DFT results

Formula	Symmetry	experiment	Method	Result
hexagonal ErV	No. 187	-	PBEsol	density of electronic states g(E) within roughly 0.2 eV on either side of the Fermi level 3.500 states/eV per atom; average Fermi velocity 0.944 10⁵ m/s; spin polarization near E_F -60.31 %; largest local spin magnetic moment μ_spin 2.442 μ_B
tetragonal ordered AlSb0.5As0.5	No. 115	-	GW (G0W0@PBE)	calculated E_g 1.3 eV
cubic ordered In0.75Sc0.25N	No. 215	-	SevenNet-l3i5 (machine-learned potential)	average volume per atom 16 Å³ per atom
hexagonal SiO2	No. 180	SiO2 (amorphous, fused silica): band gap = 9.0 eV (298 K)	PBEsol	calculated E_g 5.6 eV